DFT results

PET-OMat-S (machine-learned potential) predicts that SrYAuSe3 (P21/m) has a formation energy of -1.49 eV/atom.